Ni2ScSi [P6_3/mmc, hexagonal], neutral Ni vacancy defect (VNi), 32-atom cell, from the pure elements
functional: GGA-PBEsol
defect formation enthalpy ΔH_f: 1.59 eV

AlBe4Co [F-43m, cubic], neutral Be-on-Al antisite defect (BeAl), 48-atom cell, from the pure elements
functional: r²SCAN
defect formation enthalpy ΔH_f: 1.11 eV

As3Rb2 [Fmmm, orthorhombic], neutral As vacancy defect (VAs) (site 2 of 2), 30-atom cell, As-rich
functional: MACE-MPA-0 (machine-learned potential)
defect formation enthalpy ΔH_f: 0.04 eV

La2O5Te2Zr2 [I4/mmm, tetragonal], neutral O vacancy defect (VO) (4-fold site), 33-atom cell, from the pure elements
functional: r²SCAN
defect formation enthalpy ΔH_f: 6.65 eV

Al3Co3NbTa [P4mm, tetragonal], neutral Al vacancy defect (VAl) (12-fold site), 32-atom cell, from the pure elements
functional: PET-OMat-S (machine-learned potential)
defect formation enthalpy ΔH_f: 1.95 eV

HfIn3Sc2 [P4/mmm, tetragonal], neutral In vacancy defect (VIn) (next to 4 In and 8 Sc), 24-atom cell, from the pure elements
functional: HSE
remark: doubtful: it includes the strain energy of another functional's geometry
defect formation enthalpy ΔH_f: 2.28 eV

Mn8NbRu3 [P3m1, trigonal], neutral Ru-on-Mn antisite defect (RuMn) (site 2 of 4), 36-atom cell, from the pure elements
functional: HSE
remark: doubtful: it includes the strain energy of another functional's geometry
defect formation enthalpy ΔH_f: -1.59 eV

Al2CuHf [P4/mmm, tetragonal], neutral Cu-on-Hf antisite defect (CuHf), 32-atom cell, from the pure elements
functional: SevenNet-l3i5 (machine-learned potential)
defect formation enthalpy ΔH_f: 1.31 eV

AgBaI3 [C2/m, monoclinic], neutral I vacancy defect (VI) (next to 2 Ag), 30-atom cell, from the pure elements
functional: r²SCAN
remark: doubtful: it includes the strain energy of another functional's geometry
defect formation enthalpy ΔH_f: 3.43 eV

CuIn2LiSe4 [I-42m, tetragonal], neutral Se vacancy defect (VSe), 32-atom cell, from the pure elements
functional: MS-B86bl
remark: doubtful: it includes the strain energy of another functional's geometry
defect formation enthalpy ΔH_f: 2.18 eV

As3Cs2 [Fmmm, orthorhombic], neutral interstitial F (F_i), 30-atom cell, Cs-rich
functional: r2SCAN+D4
remark: doubtful: it includes the strain energy of another functional's geometry
defect formation enthalpy ΔH_f: -3.47 eV

Y2Pt4Al3Ge [P-4m2], neutral Al vacancy (4-fold site), 30-atom cell, from the pure elements
functional: rMS-RPBEl
remark: doubtful: it includes the strain energy of another functional's geometry
defect formation enthalpy ΔH_f: 2.09 eV

FeNbPd14 [P4/mmm, tetragonal], neutral Fe-on-Pd antisite defect (FePd) (site 4 of 5), 32-atom cell, from the pure elements
functional: GGA-PBEsol
defect formation enthalpy ΔH_f: 0.17 eV

calcite-type BFeO3, neutral interstitial O (O_i), 40-atom cell, from the pure elements
functional: GGA-PBEsol
defect formation enthalpy ΔH_f: 2.75 eV

Sr2NiH5 [I4mm], neutral Sr interstitial, 32-atom cell, from the pure elements
functional: PET-OMat-S (machine-learned potential)
defect formation enthalpy ΔH_f: 2.10 eV

AlBr4 [P-1, triclinic], neutral interstitial Li (Li_i), 30-atom cell, from the pure elements
functional: r2SCAN+rVV10
remark: doubtful: it includes the strain energy of another functional's geometry
defect formation enthalpy ΔH_f: -2.13 eV

GeSi3 [P31m], neutral Li interstitial, 72-atom cell, Si-rich
functional: HSE
remark: doubtful: it includes the strain energy of another functional's geometry
defect formation enthalpy ΔH_f: 0.49 eV

MgLaNO [Pmc21], neutral O vacancy, 32-atom cell, from the pure elements
functional: GGA-PBEsol
defect formation enthalpy ΔH_f: 5.80 eV

Ca3Li4N6Si2 [C2/m, monoclinic], neutral interstitial N (N_i), 30-atom cell, from the pure elements
functional: GGA-PBEsol
defect formation enthalpy ΔH_f: 2.25 eV

ordered CdSe0.75Te0.25 [Pm, monoclinic], neutral Se vacancy defect (VSe) (site 3 of 3), 32-atom cell, from the pure elements
functional: MACE-MPA-0 (machine-learned potential)
defect formation enthalpy ΔH_f: 2.67 eV

CdPb2Se3 [P-3m1, trigonal], neutral Se vacancy defect (VSe) (next to 6 Pb), 24-atom cell, from the pure elements
functional: r²SCAN
defect formation enthalpy ΔH_f: 2.46 eV

SrH4O2I2 [C2/m], neutral O interstitial, 27-atom cell, from the pure elements
functional: GGA-PBEsol
defect formation enthalpy ΔH_f: 0.35 eV

CuKMgS2 [P2/c, monoclinic], neutral Cu-on-Mg antisite defect (CuMg), 40-atom cell, from the pure elements
functional: MACE-MPA-0+D3(BJ) (machine-learned potential)
defect formation enthalpy ΔH_f: 2.14 eV

C6Ta5W [C2/m, monoclinic], neutral Ta vacancy defect (VTa) (site 2 of 3), 36-atom cell, from the pure elements
functional: HSE
remark: doubtful: it includes the strain energy of another functional's geometry
defect formation enthalpy ΔH_f: 3.45 eV

Ag7Al [P-1, triclinic], neutral Ag vacancy defect (VAg) (site 3 of 4), 24-atom cell, Ag-rich
functional: DFT-LDA
remark: doubtful: it includes the strain energy of another functional's geometry
defect formation enthalpy ΔH_f: 1.19 eV

HgZn5S3Te3 [P3m1], neutral Zn-on-Te antisite (site 2 of 3), 36-atom cell, from the pure elements
functional: r²SCAN
defect formation enthalpy ΔH_f: 3.55 eV

Al4AsGa2Sb5 [C2, monoclinic], neutral Al vacancy defect (VAl) (next to 4 Sb), 36-atom cell, from the pure elements
functional: r²SCAN
defect formation enthalpy ΔH_f: 2.83 eV

SrCuGe [P-6m2], neutral Cu vacancy, 24-atom cell, from the pure elements
functional: r²SCAN
remark: doubtful
defect formation enthalpy ΔH_f: 0.94 eV

Al2C2Ti3W [P3m1, trigonal], neutral C vacancy defect (VC) (next to 6 Ti), 32-atom cell, from the pure elements
functional: r²SCAN
defect formation enthalpy ΔH_f: 3.19 eV

Al3CuNb2 [R-3m, rhombohedral], neutral Al vacancy defect (VAl), 24-atom cell, from the pure elements
functional: optB88-vdW
remark: doubtful: it includes the strain energy of another functional's geometry
defect formation enthalpy ΔH_f: 2.63 eV

Ir3Ru [P4/mmm, tetragonal], neutral Ir vacancy defect (VIr) (next to 12 Ir), 32-atom cell, Ir-rich
functional: PET-OMAD-S (machine-learned potential)
defect formation enthalpy ΔH_f: 1.79 eV

Cl4NV [P-1, triclinic], neutral Cl-on-N antisite defect (Cl_N), 36-atom cell, from the pure elements
functional: rVV10
defect formation enthalpy ΔH_f: -0.65 eV